1. amorphous-phase WO3, reaction W-O + HCl → W-Cl + H-O of one molecule with one W-O bond, at the saddle point for breaking a typical 1.81 Å bond between the W under attack (4 O neighbors) and the leaving O (2 W neighbors, bond angle 124°): r2SCAN+rVV10 (remark: a learned potential made the glass; its cells are open ones, with large voids; the attacked bond doesn't fully break) net Bader charge of the tungsten atom under attack 2.89 e, Bader charge on the leaving O atom -1.17 e, AIM charge on the chlorine atom from the reactant molecule -0.48 e, AIM charge on the hydrogen atom being transferred 0.51 e